Simulation summary

CoFe₃B₄ (Imm2) (+1% uniaxial deformation along [100]) was studied in PBE, where its electronic DOS in a window of about ±0.2 eV centered on the Fermi energy equals 0.559 states/eV per atom, its DOS spin polarization near EF equals -55.11 %, its highest spin magnetic moment among all atomic sites equals 1.641 μ_B, its energy relative to the unstrained structure equals 0.746 meV per atom and its axial stress under uniaxial loading (tensile positive) equals 3.167 GPa.
sulphur (Pbam) was studied in r2SCAN+rVV10, where its electronic DOS in a window of about ±0.2 eV centered on the Fermi energy equals 0.461 states/eV per atom and its ⟨vF⟩ equals 7.792 10⁵ m/s.
Within LDA, Hf3S3Te2Se (P31m) (remark: doubtful) is found to have an electronic DOS in a window of about ±0.2 eV centered on the Fermi energy of 0.122 states/eV per atom.
Experimentally, Co (phase not stated) has an ordered moment of 1.71 μB (for Co, net of 3d and 4s parts, neutron diffraction). dhcp cobalt was studied in r2SCAN, where its electronic DOS in a window of about ±0.2 eV centered on the Fermi energy equals 0.692 states/eV per atom, its ⟨vF⟩ equals 4.004 10⁵ m/s, its DOS spin polarization near EF equals -63.32 % and its highest spin magnetic moment among all atomic sites equals 1.841 μ_B.
Within PBE+SOC, AlMoN2 (P-3m1) is found to have an electronic DOS in a window of about ±0.2 eV centered on the Fermi energy of 0.280 states/eV per atom and a ⟨vF⟩ of 6.496 10⁵ m/s.
Sn₃SiGe₄ (P4̄3m) (under biaxial strain of -0.8% in the (001) plane) was studied in PBE, where its electronic DOS in a window of about ±0.2 eV centered on the Fermi energy equals 0.033 states/eV per atom, its energy relative to the unstrained structure equals 1.109 meV per atom and its average in-plane stress (tensile positive) equals -0.742 GPa.
HgLi₃ (Pm3̄m) was studied in PBEsol, where its electronic DOS in a window of about ±0.2 eV centered on the Fermi energy equals 0.365 states/eV per atom, its ⟨vF⟩ equals 8.214 10⁵ m/s, its G_Hill equals 13.70 GPa, its aggregate Young's modulus Y (VRH) equals 35.19 GPa, its C11 equals 35.83 GPa and its C12 equals 22.86 GPa.
Within PW91, HfBaPCl (R3m) is found to have an electronic DOS in a window of about ±0.2 eV centered on the Fermi energy of 0.288 states/eV per atom and a ⟨vF⟩ of 2.570 10⁵ m/s.